{"formula": "monoclinic KRb5Ag2Br4", "sg": "C2/m", "xc": "HSE", "minimum first-shell distance around Rb [Å]": 3.448, "maximum distance from Rb to its first-shell neighbors [Å]": 3.656}
{"formula": "monoclinic RbUO3Cl", "sg": "P21/m", "xc": "r²SCAN", "minimum first-shell distance around Rb [Å]": 2.851, "maximum distance from Rb to its first-shell neighbors [Å]": 3.649}
{"formula": "RbAlP", "sg": "C2/m", "xc": "HSE", "minimum first-shell distance around Rb [Å]": 3.194, "maximum distance from Rb to its first-shell neighbors [Å]": 3.956}